| Formula | Case | Theory | Remark | Result |
|---|---|---|---|---|
| amorphous In-Ga-Zn oxide (In:Ga:Zn = 2:2:1) | Ga atom (with a share of the trapped electrons; neighbours O at 1.83, 1.92 and 1.93 Å; nearest metal In at 2.58 Å; 2.47 Å from the defect) at interstitial H (charge -1; as a hydroxyl; nearest metals Zn at 2.4 Å, Ga at 2.5 Å, In at 2.5 Å, In at 3.0 Å and Ga at 3.2 Å) | r²SCAN ΔSCF | not checked against measurements; a learned potential made the glass; it may ionize in a larger cell; metals trap two of the electrons, and in HSE06 such forms are almost never as stable as charge +1; without the cell's charged background, about 0.2 eV higher per unit of positive charge | ΔEB(Ga 2p) with respect to the pristine-film Ga average -0.66 eV |
| InGaZnO4 in a low-density amorphous state at 5.53 g/cm³ | Ga atom (with a share of the trapped electrons; neighbours O at 1.87, 1.91, 2.09 and 2.10 Å; nearest metal Zn at 2.50 Å; 1.81 Å from the defect) at an O vacancy (charge 0; the missing O was bonded to 1 Ga and 3 Zn; nearest metals Zn at 1.7 Å, Ga at 1.8 Å, Zn at 2.2 Å, Zn at 3.3 Å and Zn at 3.5 Å) | r²SCAN ΔSCF | not checked against measurements; a learned potential made the glass | ΔEB(Ga 2p) with respect to the pristine-film Ga average -0.71 eV |
| amorphous InGaZnO_x (In/Ga/Zn molar ratio 3/2/1) | Ga atom (neighbours O at 1.81, 1.88, 1.88 and 1.88 Å; nearest metal Ga at 2.92 Å), pristine structure from quench run 2 | r²SCAN ΔSCF | not checked against measurements; a learned potential made the glass | ΔEB(Ga 2p) with respect to the pristine-film Ga average -0.03 eV |
| beta-gallium oxide | substitutional vanadium impurity at the Ga site, charge +2, on the Ga site with 4 O at 1.84 to 1.87 Å, atom: Ga with 4 O at 1.82 to 1.93 Å, 3.1 Å from the defect | HSE06 ΔSCF on r²SCAN geometries | such values missed their lab check, which had only other elements | Ga 2p XPS chemical shift vs. the equivalent site in the defect-free crystal 0.96 eV; ΔEB(Ga 2p) relative to the perfect-crystal Ga site average 1.01 eV |
| amorphous InGaZnO_x (In/Ga/Zn molar ratio 1/1/2) | nearest metal to an H on metal at an O vacancy holding one H (charge +1) | LAK ΔSCF on r²SCAN geometries | not checked against measurements; a learned potential made the glass; without the cell's charged background, about 0.2 eV higher per unit of positive charge; some sites include a lasting rearrangement of the glass | average Ga 2p binding energy shift for 5 sites occupied by Ga, with respect to the Ga average in the defect-free film 0.30 eV; minimum Ga 2p core-level shift (CLS) across 5 Ga sites, referenced to the mean Ga binding energy in the defect-free film 0.03 eV; Eb(Ga 2p, highest of 5 Ga sites) − Eb(Ga 2p, defect-free film mean) 0.60 eV; average Zn 2p binding energy shift for 9 sites occupied by Zn, with respect to the Zn average in the defect-free film 0.26 eV; minimum Zn 2p core-level shift (CLS) across 9 Zn sites, referenced to the mean Zn binding energy in the defect-free film -0.38 eV; Eb(Zn 2p, highest of 9 Zn sites) − Eb(Zn 2p, defect-free film mean) 0.52 eV |
| amorphous InGaZnO_x (In/Ga/Zn molar ratio 1/2/1) | Ga atom (neighbours O at 1.82, 1.85 and 1.86 Å; H at 1.65 Å; nearest metal Ga at 2.98 Å; 1.65 Å from the defect) at an O vacancy holding one H (charge +1; as H on metal; the missing O was bonded to 1 In and 2 Ga; nearest metals Ga at 1.8 Å, In at 1.9 Å, Ga at 2.2 Å, Ga at 3.6 Å and Ga at 3.7 Å) | LAK ΔSCF on r²SCAN geometries | not checked against measurements; a learned potential made the glass; includes a lasting rearrangement of the glass; without the cell's charged background, about 0.2 eV higher per unit of positive charge | ΔEB(Ga 2p) with respect to the pristine-film Ga average -0.01 eV |
| a-Ga-Zn-O (cation ratio Ga:Zn = 1:2) | Ga atom (with a share of the trapped electrons; neighbours O at 1.88, 1.89 and 1.96 Å; nearest metal Zn at 2.46 Å; 2.29 Å from the defect) at interstitial H (charge -1; as a hydroxyl; nearest metals Ga at 2.3 Å, Zn at 2.3 Å, Zn at 2.4 Å, Zn at 2.6 Å and Zn at 2.7 Å) | r²SCAN ΔSCF | not checked against measurements; a learned potential made the glass; metals trap two of the electrons, and in HSE06 such forms are almost never as stable as charge +1; includes a lasting rearrangement of the glass; without the cell's charged background, about 0.2 eV higher per unit of positive charge | ΔEB(Ga 2p) with respect to the pristine-film Ga average -0.62 eV |
| a-In-Ga-O (cation ratio In:Ga = 1:2) | Ga atom (neighbours O at 1.80, 1.84, 1.99 and 2.05 Å; H at 1.68 Å; nearest metal Ga at 2.79 Å; 1.68 Å from the defect) at an O vacancy holding one H (charge -1; as H on metal; the missing O was bonded to 4 Ga; nearest metals Ga at 1.7 Å, Ga at 2.0 Å, Ga at 2.2 Å, Ga at 2.2 Å and Ga at 3.3 Å) | r²SCAN ΔSCF | not checked against measurements; a learned potential made the glass; it may ionize in a larger cell; metals trap two of the electrons, and in HSE06 such forms are almost never as stable as charge +1; without the cell's charged background, about 0.2 eV higher per unit of positive charge | ΔEB(Ga 2p) with respect to the pristine-film Ga average 0.12 eV |